{"compound": "Ni2Co2O5", "space_group": "C2/m", "method": "r2SCAN+U", "formation energy from the elements [eV/atom]": -1.12}
{"compound": "CdI2-type vanadium diiodide", "method": "DFT-r2SCAN", "density [g/cc]": 4.94, "ΔE vs. competing phases [meV atom⁻¹]": -169, "atomisation energy per atom [eV/atom]": 3.26, "experimental value": "density 5 g/cm³ (273 K), cohesive energy 3.4 eV per atom (heats of formation)"}
{"compound": "BiCaNa", "space_group": "P4/nmm", "method": "r2SCAN+rVV10", "formation energy from the elements [eV/atom]": -0.71}
{"compound": "MnCrBr4", "space_group": "Fdd2", "method": "r2SCAN+U+rVV10", "density [g/cc]": 4.46, "ΔE vs. competing phases [meV atom⁻¹]": 40}
{"compound": "KAsS₂", "space_group": "Cc", "method": "DFT-r2SCAN", "formation energy from the elements [eV/atom]": -0.76}
{"compound": "spinel FeCr2S4", "space_group": "Fd-3m", "system": "double counting: fixed, kelvin: 600", "method": "PBEsol+DMFT at 600 K with a fixed double counting, paramagnetic", "DMFT gap in the paramagnetic phase [eV]": 0.0, "largest long-lived local moment of the paramagnet along a single axis from dynamical mean-field theory [Bohr magnetons]": 3.2, "highest DMFT-calculated instantaneous local moment along the quantization axis [Bohr magnetons]": 3.32}
{"compound": "LiDyO2", "space_group": "Pnma", "method": "DFT-HSE06", "remark": "4f levels left out", "calculated band gap E_g [eV]": 6.39}
{"compound": "TcSrBaO₄", "space_group": "P4/nmm", "method": "r2SCAN+rVV10", "highest magnetic moment on any atom [Bohr magnetons]": 1.49, "saturation magnetic polarisation J_s [T]": 0.00, "energy of the lowest non-ferromagnetic order relative to the ferromagnetic state [meV per magnetic atom]": -302}
{"compound": "Zr4Au3Al9", "space_group": "R32", "method": "DFT-r2SCAN", "formation energy from the elements [eV/atom]": -0.60}
{"compound": "Li₂ZnC₂O₆", "space_group": "R3̄", "method": "DFT-HSE06", "calculated E_g^dir [eV]": 6.57}
{"compound": "NiKO₂", "space_group": "Ima2", "system": "element: Ni", "method": "PBEsol+U+V (U and V by linear response)", "largest atomic magnetic moment from PBEsol+U+V [Bohr magnetons]": 1.78}
{"compound": "OsAl₂Na₅O₈", "space_group": "C2/m", "method": "DFT-r2SCAN", "total magnetic moment per atom [μB per atom]": 0.00}
{"compound": "NiUGe", "space_group": "Pnma", "method": "DFT-r2SCAN", "energy released on reaction with ice [eV per molecule]": 3.34}
{"compound": "BiLiO₂", "space_group": "Cc", "method": "r2SCAN+rVV10", "calculated E_g^dir [eV]": 1.52, "calculated band gap with SOC [eV]": 0.74}
{"compound": "SnNiLi₄", "space_group": "P6/mmm", "method": "DFT-r2SCAN", "cell volume per atom [Å^3/atom]": 15.1}
{"compound": "RhNiNa₂O₆", "space_group": "C2/c", "method": "r2SCAN+U", "highest magnetic moment on any atom [Bohr magnetons]": 1.03, "saturation magnetic polarisation J_s [T]": 0.00, "energy of the lowest non-ferromagnetic order relative to the ferromagnetic state [meV per magnetic atom]": -50}